{"compound": "Na₄K₄AsPCl₂", "space_group": "Pm, #6", "method": "DFT-r2SCAN", "remark": "doubtful: it includes the strain energy of another functional's geometry", "excess enthalpy over a mechanical mixture of Pmn21 K₂Na₂PCl and Pmn21 K₂Na₂AsCl [meV/atom]": 0.314}